DFT results

amorphous InGaZnO4 (cooled at 3 K/ps), Zn atom (bonded to 5 O at 1.93 to 2.22 Å), defect-free, quenched sample 3; r²SCAN with semicore states (remark: such values missed their lab check; a learned potential made the glass); ⁶⁷Zn quadrupole coupling C_Q (eQV_zz/h) -26.8 MHz